[DFT (r2SCAN)] CuSbS2 in C2/c: electron effective mass = 0.78 m_e
[r2SCAN+rVV10] CaThBr6 in C2/m: electron effective mass = 23.00 m_e
[DFT (r2SCAN)] K2Be2SnF8 in R-3m: electron effective mass = 1.50 m_e
[r2SCAN+rVV10] Tl3TcF7 in Cm: electron effective mass = 29.00 m_e
[r2SCAN+U] Na2Fe3Cl8 in R-3: electron effective mass = 6.80 m_e
[DFT (r2SCAN)] AgZnGaF6 in P-31c: electron effective mass = 0.50 m_e
[DFT (r2SCAN)] K2HoPuO6 in Fm-3m: electron effective mass = 12.00 m_e
[r2SCAN+rVV10] Na3PrNd2Te6 in C2/m: electron effective mass = 0.44 m_e
[r2SCAN+rVV10] SbH3C2O4F6 in Cc: electron effective mass = 20.00 m_e
[r2SCAN+rVV10] WMo2Te4Se2 in P3m1: electron effective mass = 0.68 m_e
[DFT (r2SCAN)] PaRhSbH in P3m1: electron effective mass = 2.60 m_e
[DFT (r2SCAN)] K3LiBe2H8 in P-3m1: electron effective mass = 0.64 m_e
[r2SCAN+U] Ac3MnGa2O9 in C2/m: electron effective mass = 0.81 m_e
[r2SCAN+U] MgV4O8 in Pm: electron effective mass = 4.60 m_e
[r2SCAN+rVV10] CsTlBeBr4 in P21/m: electron effective mass = 0.61 m_e
[r2SCAN+rVV10] Li(NH3)At in P21: electron effective mass = 0.32 m_e
[DFT (r2SCAN)] CsSb(PO4)2 in R-3: electron effective mass = 1.20 m_e
[DFT (r2SCAN)] BaRuOF4 in Pbcm: electron effective mass = 41.00 m_e
[r2SCAN+U] La2AlVO6 in P21/c: electron effective mass = 2.60 m_e
[r2SCAN+rVV10] C14H20O8 in C2: electron effective mass = 12.00 m_e
[DFT (r2SCAN)] Ag2(NO3)Br in Pnma: electron effective mass = 1.30 m_e
[r2SCAN+rVV10] Yb(O2)F2 in C2/m: electron effective mass = 6.70 m_e
[DFT (r2SCAN)] LuCuOS in P4/nmm: electron effective mass = 0.32 m_e
[r2SCAN+rVV10] C14H14O2S in Pc: electron effective mass = 8.40 m_e
[DFT (r2SCAN)] magnesium hexafluorotitanate (MgTiF6) in Fm-3m: electron effective mass = 11.00 m_e
[DFT (r2SCAN)] ordered FeSe1.5S0.5 in Pm: electron effective mass = 2.00 m_e
[r2SCAN+rVV10] ordered Hg0.5Zn0.5Te in Pmn21: electron effective mass = 0.06 m_e
[DFT (r2SCAN)] Na2SrHfS4 in P2/m: electron effective mass = 0.66 m_e
[r2SCAN+rVV10] Gd2SnI2 in P-3m1: electron effective mass = 0.31 m_e
[DFT (r2SCAN)] KBa4B3N6 in Im-3m: electron effective mass = 0.43 m_e
[DFT (r2SCAN)] Li2CuW2O8 in P-1: electron effective mass = 7.40 m_e
[r2SCAN+U+rVV10] CrO(PO4) in P4/n: electron effective mass = 3.40 m_e